Formula; Symmetry; System; Theory; Result
Co2NiIr2Al5; Cm; -; HSE; volume 12.7 Å³ per atom
Ir7Ga; Fm-3m; Hg substituting for Ga, 1 in 4; DFT-LDA; substitution energy E_sub 2.29 eV
cubic Cl6 Cs2 Li1 Tl1; Fm-3m, no. 225; neutral vacancy on the chlorine sublattice (VCl), 30-atom supercell; r²SCAN; "mean outward relaxation of the nearest neighbours around the defect 0.125 Å; maximum change in position of a host atom 0.302 Å"
trigonal Ag3 In6 Sr2; P31m, no. 157; neutral interstitial hydrogen atom (H_i), 33-atom supercell; r²SCAN+D3(BJ); near-Fermi-level density of states (DOS, window half-width ≈ 0.4 eV) 0.375 states/eV per atom
monoclinic Ba2 O7 P1 V1; Cm, no. 8; neutral native barium interstitial (Ba_i), 33-atom supercell; GW (G₀W₀@r²SCAN); "calculated largest eigenvalue gap in the neighborhood of the Fermi level 3.369 eV; calculated E_LUMO − E_HOMO 2.751 eV"
η2-AlCu; -; -; AM05; near-Fermi-level density of states (DOS, window half-width ≈ 0.4 eV) 0.205 states/eV per atom
tetragonal Li4 O5 U1; I4/m, no. 87; (110) facet, 9.5 Å thick film; GGA-PBEsol; conduction band minimum below the vacuum level 3.27 eV
trigonal Cr1 N1 Ta1; P31m, no. 157; oxygen on the nitrogen site (ON) (site 2 of 2), 1 in every 9 substituted; r²SCAN+rVV10; substitution energy E_sub -0.36 eV
tetragonal Mo4 Nb5 Ru1; P4/mmm, no. 123; (101) facet, 12.5 Å thick film; HISS; calculated energy gap 0.00 eV
tetragonal Co2 Fe1 Ni2 Pt5; P4/mmm, no. 123; (110) facet, 7.6 Å thick film; SevenNet-l3i5 (machine-learned potential); surface formation energy 1.97 J/m^2
FeCoSi; P-62m; -; GGA-PBEsol; volume 11.1 Å³ per atom
monoclinic Hf4 Mg1 S8; C2/m, no. 12; phosphorus on the sulfur site (PS) (site 2 of 3), 1 in every 16 substituted; r²SCAN+SOC; near-Fermi-level density of states (DOS, window half-width ≈ 0.4 eV) 0.315 states/eV per atom